Calculated properties

Ge-doped monoclinic ZrO₂ (P21/c) with 6.25% of cation sites substituted (epitaxial constraint: polar phase (001), biaxial strain -3%, orientation of lowest energy for this phase, 1 SQS, Zr₃₀Ge₂O₆₄) was studied in r2SCAN+rVV10, where its mean qB(Ge) equals 2.54 e, its mean qB(Zr) equals 2.67 e and its mean qB(O) equals -1.33 e.